First-principles data

Within HSE06+BSE, Ag<sub>3</sub>TlTiS<sub>4</sub> in P-43m is found to have an exciton binding energy (lowest direct state) of 0.591 eV and a first bright exciton energy E<sub>X</sub> of 2.536 eV.
Within HSE06+BSE, RbSbF4 in C2 (on the lattice of CsSbF4) is found to have an exciton binding energy (lowest direct state) of 1.955 eV, a first bright exciton energy E<sub>X</sub> of 3.849 eV and a n at 589 nm including e–h interaction of 1.662.
Within G0W0+BSE, hexagonal delafossite YCuO<sub>2</sub> (+2.4% biaxial strain in the (10-10) plane) is found to have an exciton binding energy (lowest direct state) of 1.059 eV and a n at 589 nm including e–h interaction of 2.222.
C<sub>14</sub>H<sub>24</sub>Ge<sub>2</sub> in C2/m was studied in HSE06+BSE, where its exciton binding energy (lowest direct state) equals 2.432 eV and its n at 589 nm including e–h interaction equals 1.759.